Calculated properties

1. AlB2-type TiB2 (space group P6/mmm): r²SCAN λe-ph 0.118, 300 K electron mean free path 37.11 nm